Calculated properties

formula; space group; method; result
TiCuAl2; P4mm; DFT (r2SCAN); "DOS within ~0.2 eV of EF 0.632 states/eV per atom; avg. Fermi velocity vF 4.034 10⁵ m/s; isotropic shear modulus μ (Hill approximation) 54.10 GPa; VRH Young's modulus 141.2 GPa; elastic constant C11 167.2 GPa; elastic constant C12 92.52 GPa"
rhombohedral Pb2In2STe4; R3m; rVV10; "DOS within ~0.2 eV of EF 0.270 states/eV per atom; isotropic shear modulus μ (Hill approximation) 11.29 GPa; VRH Young's modulus 30.59 GPa; elastic constant C11 55.97 GPa; elastic constant C12 29.72 GPa; elastic constant C13 25.32 GPa"